Calculated properties

Q: What does DFT (PBEsol) give for a neutral Sr vacancy in Sr2Mg6Zn3 (P31m) (33-atom cell, from the pure elements)?
A: The defect formation enthalpy ΔHf is 2.60 eV.

Task: estimate the DFT-LDA result for MnSbS2Br (C2/m).
Answer: largest atomic spin magnetic moment 4.648 Bohr magnetons

Task: estimate the DFT (PBEsol) result for a (100) slab of Au3CuIn (about 8 Å thick (on the ordered crystal's own axes)).
Answer: a-axis length 5.497 Å, cell length b 7.823 Å, avg. NN distance rNN 2.644 Å and z_max − z_min of the atomic positions 6.341 Å

Task: estimate the HISS result for Cd2Zn2S3Te (P3m1) (remark: doubtful).
Answer: theoretical largest gap near EF 0.816 eV

Task: estimate the r2SCAN meta-GGA result for a (110) slab of MgScAu2 (Fm-3m) (11.7 Å film).
Answer: avg. NN distance rNN 2.829 Å, film thickness t from the outermost nuclear positions 9.460 Å and minimum interatomic distance 2.793 Å

Task: estimate the r2SCAN meta-GGA result for a Rh substitutional on Co (6-fold site) in YCo4Al (P-6m2) (1 in 24).
Answer: ΔE_sub -0.45 eV

Q: What does HLE17 give for the neutral Ni vacancy (site 2 of 5) in WNi14Ga (P4/mmm) (32-atom cell)?
A: The DOS within ~0.4 eV of EF is 1.047 states/eV per atom, the electron spin polarization in an energy window around EF is -49.19 %, the net spin magnetization integrated over the cell is 8.445 Bohr magnetons and the largest atomic spin magnetic moment is 0.692 Bohr magnetons.

Task: estimate the r2SCAN+SOC result for Sn substituting for As in La2Ir4AsP3 (P-4m2) (1 in 4).
Answer: DOS within ~0.4 eV of EF 0.462 states/eV per atom

Task: estimate the PET-MAD-S 1.6 (machine-learned potential) result for the neutral Ge vacancy (site 1 of 4) in Ge2Si5 (Cm) (42-atom cell, Si-rich).
Answer: defect formation enthalpy ΔHf 3.12 eV

Task: estimate the r2SCAN meta-GGA result for a neutral O vacancy in BaPdSbO6 (P312) (27-atom cell).
Answer: average outward displacement of the defect's nearest neighbors 0.186 Å and greatest distance moved by any host atom 0.261 Å

Q: What does HSE06 hybrid DFT give for a neutral Rh-on-Cu antisite defect (site 3 of 3) in Rh3Cu5 (R-3m) (32-atom cell)?
A: The DOS within ~0.4 eV of EF is 0.633 states/eV per atom.

Task: estimate the DFT (PBEsol) result for a (100) slab of Sc3SiSe (about 15 Å thick (on the ordered crystal's own axes), with Ga for the outermost Sc).
Answer: electron work function 4.56 eV

Task: estimate the HISS result for Pb5SSe3Te (I4mm).
Answer: theoretical bandgap 0.91 eV

Task: estimate the r2SCAN meta-GGA result for the (11-20) surface of Ga2NAs (R3m) (7.2 Å film).
Answer: avg. NN distance rNN 2.041 Å, film thickness t from the outermost nuclear positions 6.605 Å and minimum interatomic distance 1.883 Å

Task: estimate the HSE06 hybrid DFT result for MgCdZnSe3 (P63mc).
Answer: theoretical largest gap near EF 2.123 eV and theoretical occupied-unoccupied gap 2.123 eV

Task: estimate the DFT (PBEsol) result for a Cu substitutional on Be in SrBeF4 (strontium fluoroberyllate) (P21/c) (1 in 8).
Answer: net spin magnetization integrated over the cell 1 Bohr magnetons and largest atomic spin magnetic moment 0.697 Bohr magnetons

Q: What does DD-RSH-CAM give for H4MnO2Br2 (C2/m) (remark: not the ground state)?
A: The theoretical largest gap near EF is 6.360 eV, the theoretical occupied-unoccupied gap is 6.360 eV and the largest atomic spin magnetic moment is 4.469 Bohr magnetons.

Task: estimate the DFT (PBEsol) result for U4CoPt3Sn2 (Amm2).
Answer: ΔEf -0.37 eV atom⁻¹

Q: What does HSE06 hybrid DFT give for a (11-20) slab of YTlSeTe (P-6m2) (10.5 Å film)?
A: The avg. NN distance rNN is 2.943 Å, the film thickness t from the outermost nuclear positions is 9.845 Å and the minimum interatomic distance is 2.709 Å.

Task: estimate the r2SCAN+rVV10 result for Ti6Cd2P (P-62m).
Answer: DOS within ~0.4 eV of EF 1.242 states/eV per atom

Task: estimate the r2SCAN meta-GGA result for a (010) slab of MoPt2-type WPt2 (9.9 Å film).
Answer: avg. NN distance rNN 2.703 Å, film thickness t from the outermost nuclear positions 7.880 Å and minimum interatomic distance 2.668 Å

Task: estimate the HSEsol result for a neutral vanadium-on-Ti antisite defect (4-fold site) in Ti2VC2 (C2/m) (30-atom cell).
Answer: DOS within ~0.4 eV of EF 0.400 states/eV per atom

Q: What does HSE06 hybrid DFT give for the neutral Se vacancy in CdHg3Se3Te (R3m) (32-atom cell, from the pure elements) (remark: doubtful: it includes the strain energy of another functional's geometry)?
A: The defect formation enthalpy ΔHf is 1.67 eV.

Task: estimate the HSE06 hybrid DFT result for a (001) slab of SrPdIn (Pnma) (4.2 Å film).
Answer: electron work function 2.56 eV